Computed values

Calculations on MgHg3S3Te (Pmn21) with GGA-PBEsol yield a volume of 26.7 Å³/atom.